{"compound": "La-substituted wurtzite AlN (16.7% cation-site substitution)", "system": "(0001) growth plane, -1% biaxial strain, one quasi-random Al40La8N48 simulation cell, free of domain walls", "method": "r2SCAN meta-GGA", "remark": "not checked against measurements", "piezoelectric constant e33 [C/m²]": 0.96, "piezoelectric constant e31 [C/m²]": -0.62, "piezoelectric constant e15 [C/m²]": -0.61, "piezoelectric constant e31,f of a clamped film [C/m²]": -0.94}
{"compound": "amorphous phase of In-Ga-Zn-O with 1:4:1 cation stoichiometry", "system": "In atom (neighbours O at 2.01, 2.08, 2.10, 2.10 and 2.24 Å; nearest metal Ga at 3.00 Å; 3.69 Å from the defect) at an O vacancy (charge +1; the missing O was bonded to 2 Ga; nearest metals Ga at 1.9 Å, Ga at 2.4 Å, Zn at 2.7 Å, Ga at 2.9 Å and Zn at 3.0 Å)", "method": "LAK on r2SCAN geometries", "remark": "not checked against measurements; a learned potential made the glass; the isotropic part lacks core polarization; this form is never the stable one in HSE06", "isotropic ¹¹⁵In hyperfine coupling [MHz]": 49.3, "principal ¹¹⁵In hyperfine value (smallest in size) [MHz]": 48.2, "principal ¹¹⁵In hyperfine value (middle in size) [MHz]": 49.1, "principal ¹¹⁵In hyperfine value (largest in size) [MHz]": 50.5}
{"compound": "oxidative attack of aqueous HO2⁻ on the Si–H bond of SiHF2-H", "system": "reactants plus 3 explicit H2O, etchant conc. 1 M, multistep oxidative route", "method": "PBE0-D3(BJ)/SMD//B3LYP-D4", "remark": "this method missed its lab check", "Gibbs energy of the fourth intermediate relative to the separated reactants (adduct, 25 °C) [kJ/mol]": -47.0, "Gibbs energy of the fifth transition state relative to the separated reactants (H-O forms, Si-H breaks, O-O breaks and H transfer, 25 °C) [kJ/mol]": 8.8, "Gibbs energy of the product complex relative to the separated reactants (25 °C) [kJ/mol]": -496.4}
{"compound": "4H-SiC", "space_group": "P63mc", "system": "B on Si's site next to interstitial C, 4H polytype, charge 0, Cs symmetry, local vibrational mode: the 3rd highest of 5", "method": "RPBE at r2SCAN's lattice", "harmonic wavenumber [cm-1]": 1060}
{"compound": "gaseous InH2(NiPr2)", "system": "name: (diisopropylamido)dihydridoindium", "method": "B2GP-PLYP-D3(BJ)//ωB97X-D3(BJ)", "remark": "not checked against measurements", "vertical ionization energy [eV]": 7.55, "adiabatic ionization energy [eV]": 6.98, "adiabatic electron affinity [eV]": 0.36, "anion vertical detachment energy [eV]": 1.10}
{"compound": "bare Si(111), with adatoms and rest atoms (2×2)", "system": "removal of one surface atom as Si(g), cell area 1.53 nm²", "method": "HSE06//r2SCAN+rVV10", "remark": "not checked against measurements; an upper bound", "removal energy (at the easiest site found, with any ligands taken from the surface) [eV]": 5.11}
{"compound": "adsorbate-free Cu(111)", "system": "intact adsorbed MeCHO, adsorbed at an areal density of 1.14/nm²", "method": "r2SCAN on r2SCAN+rVV10 geometries", "work function with the adsorbate [eV]": 3.51}
{"compound": "the reaction SiF2I* → SiF2* + I* on MnP-type RhSi(011)", "method": "non-spin-polarized r2SCAN+rVV10//rev-vdW-DF2 in VASP", "remark": "the same calculation in rev-vdW-DF2 missed its lab check; these minima needn't be the lowest", "forward barrier from the local minimum just before the transition state [eV]": 0.009, "reverse barrier from the local minimum just after the transition state [eV]": 0.363}
{"compound": "clean InN(11-20)", "system": "reaction Mg (adatom) + In (top layer) → Mg (top layer) + In (adatom) (incorporation of an adatom), 1.40 nm² cell", "method": "r2SCAN+rVV10", "remark": "not checked against measurements", "incorporation energy (negative if favourable) [eV]": -1.21}
{"compound": "amorphous phase of In-Ga-Zn-O with 10:1:1 cation stoichiometry", "system": "O atom (bonded to 3 In; 3.03 Å from the defect) at an O vacancy (charge +2; the missing O was bonded to 3 In and 1 Zn; nearest metals Zn at 2.1 Å, In at 2.2 Å, In at 2.3 Å, In at 2.3 Å and Ga at 3.4 Å)", "method": "r2SCAN meta-GGA", "remark": "not checked against measurements; a learned potential made the glass; without the cell's charged background, about 0.2 eV higher per unit of positive charge; with the core hole its sign may differ", "initial-state O 1s binding-energy shift (relative to its element's mean in the defect-free film) [eV]": 0.13, "initial-state O 1s binding-energy shift (relative to the same atom without the defect) [eV]": 0.03}
{"compound": "amorphous SiO2 with a surface Si-CH3 density of 4.1 nm⁻²", "system": "N atom (in a molecule with no bond to the surface; bonded to 2 H and C; donating an H bond to O) of intact adsorbed (3-aminopropyl)triethoxysilane, adsorbed at an areal density of 0.69/nm²", "method": "PBEsol ΔSCF on r2SCAN+rVV10 geometries", "remark": "not checked against measurements; one small patch, and a learned potential made the glass", "core-level N 1s binding-energy shift (relative to N bonded to 2 H and C in gaseous APTES) [eV]": -1.27}
{"compound": "Cu2O(100) model of the Cu native oxide, with 5.6 bridging OH sites per nm²", "system": "reaction Hf(NMe2)4 → Hf(NMe2)3* + NMe2* (Hf(NMe2)4 = tetrakis(dimethylamido)hafnium) at a full inhibitor layer of bis(dimethylamino)dimethylsilane (bound by SiMe2(NMe2)2 + H* → SiC4H12N* + C2H7N; 1.4 per nm²), less one molecule per cell,, surface cell area 1.43 nm², p = 10 Pa", "method": "transition-state theory on optB88-vdW//r2SCAN+rVV10", "remark": "not checked against measurements; from a constrained structure, not a true saddle; in the adsorbed product the ligand only bridges to the surface; the product can fall back, so it assumes a further step that takes 1 s; with estimated vibrations", "log10 of the net rate per site in s⁻¹, ignoring competing reactions (150 °C)": -1.8, "log10 of the net rate per site in s⁻¹, ignoring competing reactions (250 °C)": -4.9, "log10 of the net rate per site in s⁻¹, ignoring competing reactions (350 °C)": -7.0}
{"compound": "amorphous In-Ga-Zn oxide (In:Ga:Zn = 1:3:2)", "system": "O atom (bonded to 2 Ga and 1 Zn at 1.82 to 1.99 Å), defect-free, quenched sample 4", "method": "r2SCAN with semicore states", "remark": "such values missed their lab check; a learned potential made the glass", "quadrupole coupling C_Q of ¹⁷O [MHz]": 5.26}
{"compound": "bare Ru(0001)", "system": "Cl atom (in Cl2Mo; bonded to Mo, and to Ru of the surface; one of 2 alike) of the adsorbed product of the step MoCl3* → MoCl2* + Cl* (earlier: MoCl5 dissociates at its bond to Cl, then the fragment gives Cl to the face), coverage 0.99 per nm²", "method": "r2SCAN+rVV10", "remark": "the product may have lower forms", "bond length Cl-Mo [Å]": 2.36, "bond length Cl-Ru (to the surface) [Å]": 2.55, "height above the adsorbate-free surface's top heavy atom [Å]": 2.6}
{"compound": "ZrHfO4", "space_group": "Pc", "system": "complex of interstitial H and interstitial H, defect with net charge -2 in the polar orthorhombic polymorph, (001) planes occupied alternately by hafnium and zirconium", "method": "r2SCAN meta-GGA", "remark": "such values missed their lab check, which had only other elements; the frozen core may make Hf's shifts 10 to 20% too large", "initial-state Hf 4f binding-energy shift from the perfect crystal (one atom 2.5 Å from the defect's centre) [eV]": -0.47, "initial-state Hf 4f binding-energy shift from the perfect crystal (one atom 2.8 Å from the defect's centre) [eV]": -0.08}
{"compound": "isolated neutral Ne–Nb diatomic system", "system": "ΔE = E_pair − ΣE_atom, lowest electronic state identified", "method": "scalar-relativistic ωB97M-V", "remark": "not checked against measurements", "interaction energy (0.2 Å apart) [eV]": 7808.6, "interaction energy (0.25 Å apart) [eV]": 4873.3, "interaction energy (0.3 Å apart) [eV]": 3178.8, "interaction energy (0.35 Å apart) [eV]": 2166.0, "interaction energy (0.4 Å apart) [eV]": 1537.5, "interaction energy (0.45 Å apart) [eV]": 1128.1}
{"compound": "P replacing Ti at the coherent interface between C54-TiSi2(001) and O-terminated α-quartz SiO2(0001)", "system": "solute density one per 0.59 nm², 1:1 coincidence cell, 0.1° rotation, SiO2 strained by -2.9% and -3.4%, cell setting with a shortest and c longest", "method": "RPBE", "remark": "the same calculation in r2SCAN missed its lab check; an idealized interface, with no sites tried inside the SiO2; the conductor would break within itself first; the fracture surfaces are metastable; the bare oxygen-rich face may have a lower form", "Rice-Wang change in the work of separation per solute atom (negative if embrittling) (solute on the TiSi2 fracture surface) [eV]": -3.03}
{"compound": "monoclinic HfO2, space group P21/c, doped with iron (12.5% of cation sites) and containing 3.12% compensating oxygen vacancies", "system": "zero pressure, one Hf28Fe4O62 SQS", "method": "DFT-LDA", "remark": "not checked against measurements", "energy relative to the polar Pca21 phase [meV per formula unit]": -47.3}
{"compound": "wurtzite GaN with 8.33% Mg and 8.33% Si on the cation sublattice", "system": "(0001) film, -2% epitaxial strain, one Ga40Mg4Si4N48 SQS supercell", "method": "r2SCAN+rVV10", "remark": "not checked against measurements", "static permittivity perpendicular to c (at fixed strain)": 9.06, "static permittivity along c (at fixed strain)": 10.36}
{"compound": "Gd-substituted wurtzite GaN (16.7% cation-site substitution)", "system": "(0001) layer under equibiaxial strain of -2%, one Ga40Gd8N48 special quasi-random cell, domain-wall-free polarity inversion through the h-BN-like layered structure", "method": "DFT (PBEsol)", "remark": "not checked against measurements", "switching barrier [meV per formula unit]": 503.1, "energy of the reversed state relative to the start, with the dopants left in place [meV per formula unit]": 5.2}
{"compound": "amorphous phase of In-Ga-Zn-O with 2:1:1 cation stoichiometry", "system": "O atom (bonded to 2 In and 2 Zn; 2.86 Å from the defect) at an O vacancy holding one H (charge -1; as H on metal; the missing O was bonded to 1 In, 1 Ga and 2 Zn; nearest metals In at 1.8 Å, Zn at 2.0 Å, Zn at 2.3 Å, Ga at 2.7 Å and Ga at 3.5 Å)", "method": "HSE06 on r2SCAN geometries", "remark": "such values missed their lab check; a learned potential made the glass; it may ionize in a larger cell; metals trap two of the electrons, and in HSE06 such forms are almost never as stable as charge +1", "quadrupole coupling C_Q of ¹⁷O [MHz]": 2.42}
{"compound": "a shorted capacitor of wurtzite ZnO (0001) between Au(111) electrodes", "system": "8 cation planes thick, fcc Au strained to fit the film, abrupt single-domain model, at the interface that the polarization points toward", "method": "r2SCAN+rVV10", "remark": "not checked against measurements; an electrode reconstructed", "distance from the film's outermost cations to the electrode's first plane [Å]": 2.38, "buckling of the electrode's first plane [Å]": 0.13, "Bader charge of the nearer half of the electrode [e/nm²]": -2.36, "mean Bader charge of the film's outermost O [e]": -1.25, "greatest height of the film's O beyond its outermost cations [Å]": -0.66}
{"compound": "aqueous conversion of [Co(H3SiO4)2(H2O)4] (octahedral, quartet, ligand bound by 2 O, protonated at O ×6) to [Co(H3SiO4)2(H2O)2] (tetrahedral, quartet, ligand bound by 2 O, protonated at O ×6)", "system": "balanced by liquid water; ligand, in any protonation state: silicate", "method": "PBE0-D3(BJ)/SMD//B3LYP-D4 with no outer waters", "remark": "not checked against measurements", "standard Gibbs energy change at 25 °C [kJ/mol]": -5.2}
{"compound": "zinc-blende GaAs", "space_group": "F-43m", "system": "vacancy of Ga, charge -1, spin 1, about C3v symmetry, nucleus: As with 3 Ga at 2.44 to 2.46 Å, with the most spin, mean of 3 alike", "method": "HSE06 hybrid DFT", "remark": "probably depends on the cell's size; rough, as it's sensitive to the k-mesh", "quadrupole coupling eQVzz/h of ⁷⁵As [MHz]": 57.7, "field-gradient asymmetry η": 0.06}
{"compound": "beta-Si3N4", "space_group": "P63/m", "system": "interstitial Ar", "method": "HSE06 hybrid DFT", "remark": "a lower state may be missing; this method missed its lab check", "only stable charge [e]": 0.00}
{"compound": "low-density amorphous structure of InGaZnO4 at 5.53 grams per cubic centimetre", "system": "In atom (neighbours O at 2.05, 2.08, 2.11, 2.16 and 2.22 Å; nearest metal Ga at 3.00 Å; 5.55 Å from the defect) at an O vacancy (charge +1; the missing O was bonded to 2 In and 1 Ga; nearest metals In at 2.0 Å, In at 2.2 Å, Ga at 2.8 Å, Zn at 3.8 Å and Zn at 4.0 Å)", "method": "r2SCAN meta-GGA", "remark": "a learned potential made the glass; this form is never the stable one in HSE06", "net s spin on the atom (in its PAW sphere) [electrons]": 0.001, "net p spin on the atom (in its PAW sphere) [electrons]": 0.001, "net d spin on the atom (in its PAW sphere) [electrons]": 0.001}
{"compound": "clean tungsten (110) surface", "system": "reaction Hf(MeCp)2Me(OMe) → Hf(MeCp)2(OMe)* + Me* (Hf(MeCp)2Me(OMe) = methoxo(methyl)bis(methylcyclopentadienyl)hafnium) at a full inhibitor layer of acetylacetone (enol) (bound by Hacac → C5H7O2* + ½ H2; 2.7 per nm²), supercell area of 1.48 nm²", "method": "rev-vdW-DF2//r2SCAN+rVV10", "remark": "not checked against measurements; a higher saddle may lie on the way; from a constrained structure, not a true saddle; the inhibitors move aside, over an unknown barrier", "transition-state energy (relative to the separated reactants) [eV]": 2.20, "activation barrier (from the adsorbed state) [eV]": 2.88, "shift of the transition-state energy by the inhibitor (inhibited less uninhibited surface, each at its best site) [eV]": 4.74}
{"compound": "Rh(111) with adsorbed COOH", "method": "rev-vdW-DF2", "shortest bond from adsorbate O to surface Rh [Å]": 2.14, "shortest bond from adsorbate C to surface Rh [Å]": 1.97, "longest O-C bond length within the adsorbate [Å]": 1.34, "O-H bond length within the adsorbate [Å]": 0.98}
{"compound": "platinum cluster (n = 4) on a bare TiN(100) substrate", "system": "unreacted adsorbed state", "method": "r2SCAN+rVV10", "remark": "this method missed its lab check; a larger cell may hold a lower, longer shape", "energy of the heaped or upright form less the flat-lying form [eV]": -0.41}
{"compound": "step in which surface-bound Al(N(CH3)2)2 and CoCl2 react to leave Al(N(CH3)2)2Cl and CoCl bound to the (110) face of CoAl terminated by aluminum and cobalt", "method": "RPBE//rev-vdW-DF2", "remark": "a lower minimum lies just before the saddle", "activation barrier from the separately adsorbed reactants [eV]": 0.41}
{"compound": "unsupported ZnO(110) film (NaCl structure, Fm-3m, 9 cation layers)", "system": "clean surface", "method": "HSE06 on r2SCAN+rVV10 geometries", "remark": "not checked against measurements; the k-mesh can miss a band edge", "electron affinity (from the bulk band edge, mean of both faces) [eV]": 3.40}
{"compound": "P21/c monoclinic HfO2 with cation-site Y (6.25%) and anion-site F (3.12%)", "system": "zero pressure, one Hf30Y2O62F2 SQS", "method": "DFT-LDA", "remark": "not checked against measurements", "shortest edge of the pseudocubic cell [Å]": 5.076, "middle edge of the pseudocubic cell [Å]": 5.150, "longest edge of the pseudocubic cell [Å]": 5.240}